Calculated properties

G0W0@ωB97X-D3(BJ)//ωB97X-D3(BJ) gives gaseous HfCl (name: hafnium monochloride) (remark: not checked against measurements) an ionisation energy of occupied level 1, counted from the highest, degenerate levels grouped of 6.9 eV, an ionisation energy of occupied level 2, counted from the highest, degenerate levels grouped of 7.1 eV, an ionisation energy of occupied level 3, counted from the highest, degenerate levels grouped of 7.7 eV, an ionisation energy of occupied level 4, counted from the highest, degenerate levels grouped of 12.2 eV, an ionisation energy of occupied level 5, counted from the highest, degenerate levels grouped of 13.2 eV and an ionisation energy of occupied level 6, counted from the highest, degenerate levels grouped of 24.5 eV.
G0W0@ωB97X-D3(BJ)//ωB97X-D3(BJ) predicts that gaseous ZrCpH3 (name: (cyclopentadienyl)trihydridozirconium) (remark: not checked against measurements) has an ionisation energy of occupied level 1, counted from the highest, degenerate levels grouped of 9.8 eV, an ionisation energy of occupied level 2, counted from the highest, degenerate levels grouped of 10.0 eV, an ionisation energy of occupied level 3, counted from the highest, degenerate levels grouped of 10.4 eV, an ionisation energy of occupied level 4, counted from the highest, degenerate levels grouped of 13.8 eV, an ionisation energy of occupied level 5, counted from the highest, degenerate levels grouped of 13.9 eV and an ionisation energy of occupied level 6, counted from the highest, degenerate levels grouped of 14.4 eV.
G0W0@ωB97X-D3(BJ)//ωB97X-D3(BJ) gives gaseous SnF3(NH2) (name: amidotrifluorotin) an ionisation energy of occupied level 1, counted from the highest, degenerate levels grouped of 11.8 eV.
G0W0@ωB97X-D3(BJ)//ωB97X-D3(BJ) gives gaseous Ni(CO)3(thf) (name: tricarbonyl(tetrahydrofuran)nickel) (remark: not checked against measurements) an ionisation energy of occupied level 1, counted from the highest, degenerate levels grouped of 7.5 eV, an ionisation energy of occupied level 2, counted from the highest, degenerate levels grouped of 8.3 eV, an ionisation energy of occupied level 3, counted from the highest, degenerate levels grouped of 11.0 eV, an ionisation energy of occupied level 4, counted from the highest, degenerate levels grouped of 12.6 eV, an ionisation energy of occupied level 5, counted from the highest, degenerate levels grouped of 12.7 eV and an ionisation energy of occupied level 6, counted from the highest, degenerate levels grouped of 13.1 eV.
G0W0@ωB97X-D3(BJ)//ωB97X-D3(BJ) gives gaseous CBr2I (name: dibromoiodomethyl radical) (remark: not checked against measurements) an ionisation energy of occupied level 1, counted from the highest, degenerate levels grouped of 8.1 eV, an ionisation energy of occupied level 2, counted from the highest, degenerate levels grouped of 10.0 eV, an ionisation energy of occupied level 3, counted from the highest, degenerate levels grouped of 10.2 eV, an ionisation energy of occupied level 4, counted from the highest, degenerate levels grouped of 10.6 eV, an ionisation energy of occupied level 5, counted from the highest, degenerate levels grouped of 11.0 eV and an ionisation energy of occupied level 6, counted from the highest, degenerate levels grouped of 11.2 eV.
G0W0@ωB97X-D3(BJ)//ωB97X-D3(BJ) predicts that gaseous BiBr (name: bismuth monobromide) (remark: not checked against measurements) has an ionisation energy of occupied level 1, counted from the highest, degenerate levels grouped of 8.4 eV, an ionisation energy of occupied level 2, counted from the highest, degenerate levels grouped of 10.6 eV, an ionisation energy of occupied level 3, counted from the highest, degenerate levels grouped of 11.1 eV, an ionisation energy of occupied level 4, counted from the highest, degenerate levels grouped of 11.6 eV, an ionisation energy of occupied level 5, counted from the highest, degenerate levels grouped of 17.3 eV and an ionisation energy of occupied level 6, counted from the highest, degenerate levels grouped of 19.1 eV.
G0W0@ωB97X-D3(BJ)//ωB97X-D3(BJ) gives gaseous GeH2(OMe) (name: dihydrido(methoxo)germanium) (remark: not checked against measurements) an ionisation energy of occupied level 1, counted from the highest, degenerate levels grouped of 8.5 eV, an ionisation energy of occupied level 2, counted from the highest, degenerate levels grouped of 10.8 eV, an ionisation energy of occupied level 3, counted from the highest, degenerate levels grouped of 11.3 eV, an ionisation energy of occupied level 4, counted from the highest, degenerate levels grouped of 11.8 eV, an ionisation energy of occupied level 5, counted from the highest, degenerate levels grouped of 12.3 eV and an ionisation energy of occupied level 6, counted from the highest, degenerate levels grouped of 12.7 eV.
G0W0@ωB97X-D3(BJ)//ωB97X-D3(BJ) gives gaseous MoCl5(AsH3) (name: (arsine)pentachloromolybdenum) (remark: not checked against measurements) an ionisation energy of occupied level 1, counted from the highest, degenerate levels grouped of 9.1 eV, an ionisation energy of occupied level 2, counted from the highest, degenerate levels grouped of 10.3 eV, an ionisation energy of occupied level 3, counted from the highest, degenerate levels grouped of 10.4 eV, an ionisation energy of occupied level 4, counted from the highest, degenerate levels grouped of 10.7 eV, an ionisation energy of occupied level 5, counted from the highest, degenerate levels grouped of 11.2 eV and an ionisation energy of occupied level 6, counted from the highest, degenerate levels grouped of 11.4 eV.